Calculated properties

Zr6Al4N3 [C2/m] by r2SCAN meta-GGA → shear modulus of elasticity 96 GPa, Young's modulus (Y) 238 GPa
monoclinic ordered W0.5Mo0.5O3 [P2_1/c, monoclinic] by HSE06 hybrid DFT → total magnetic moment per atom 0.0 μB/atom